Calculated properties

Task: estimate the GFN1-xTB (tight binding) result for ordered Si₀.₅Sn₀.₅ (I4̄) (biaxially strained by -0.8% in the (001) plane).
Answer: ΔE vs. the undeformed cell 0.628 meV atom⁻¹ and average in-plane stress (σ_xx + σ_yy)/2 (tensile > 0) -0.445 GPa